Computed values

bare molybdenum(110) versus amorphous Ta2O5, OH coverage 4.7 nm⁻², initial uptake of MoCl5 after the inhibitor ethanol (100 Pa; a full layer wherever it stays), 10 Pa precursor partial pressure by transition-state theory on r²SCAN+rVV10 (no better than guessing on published processes) (remark: this method missed its lab check on sticking probabilities; first steps on ideal surfaces, not a film's selectivity; one patch of a glass that a learned potential made; the limits are for a further step that takes 1 s or no time; the slab has a lower form; this approach missed its lab check on selectivity; uptake on Mo(110) is rough; uptake on Ta2O5 is rough) => lower limit of log10 of the uptake rate on Mo(110) over that on Ta2O5 (250 °C) 2.2, lower limit of log10 of the uptake rate on Mo(110) over that on Ta2O5 (400 °C) 2.6, upper limit of log10 of the uptake rate on Mo(110) over that on Ta2O5 (250 °C) 15.0, upper limit of log10 of the uptake rate on Mo(110) over that on Ta2O5 (400 °C) 15.5